DFT results

monoclinic C$_4$H$_{16}$As$_2$N$_2$O$_8$ in P2$_1$/c by r2SCAN + spin-orbit coupling -> spin-orbit-induced spin splitting in the valence band 0.00 meV, α (VB spin splitting) 0.00 eV Å, spin-splitting energy ΔE (CB) 0.00 meV, conduction-band spin-splitting coefficient α 0.00 eV Å
cubic FeRuRhSi in F-43m by r2SCAN -> mean Bader effective charge Q$_B$ of Fe 0.74 e, mean Bader effective charge Q$_B$ of Ru -0.59 e, mean Bader effective charge Q$_B$ of Rh -0.71 e, mean Bader effective charge Q$_B$ of Si 0.56 e
orthorhombic Ba$_2$MgAgZn$_2$ in Ibam by r2SCAN -> shortest Ag–Zn bond length 2.77 Å, shortest Mg–Zn bond length 2.78 Å, shortest Ba–Zn bond length 3.42 Å
CuSCN in P63mc by r2SCAN -> elastic tensor component C$_{11}$ 57.5 GPa, elastic tensor component C$_{12}$ 33.5 GPa, elastic tensor component C$_{13}$ 35.6 GPa, elastic tensor component C$_{33}$ 223 GPa, elastic tensor component C$_{44}$ 8.2 GPa
monoclinic C$_{32}$H$_{20}$Co$_2$N$_2$O$_8$ in C2/m by r2SCAN+rVV10 -> heat of formation -0.23 eV/atom
monoclinic Na$_3$Mn$_2$SbO$_6$ in C2/m by HSE06 -> maximum magnitude of the atomic-sphere moment μ(Mn) 4.27 μB
monoclinic Ca$_2$Pt$_2$In$_3$Ge in Cm by r2SCAN -> heat of formation -0.80 eV/atom
monoclinic Ce$_6$Ru$_2$Hg in C2/m by r2SCAN -> ruthenium electric field gradient (V$_{zz}$) 20.4 ×10²¹ V/m², EFG asymmetry (Ru) 0.16, absolute value of the nuclear quadrupole coupling constant of ruthenium 227 MHz, highest Ru NQR frequency 67.6 MHz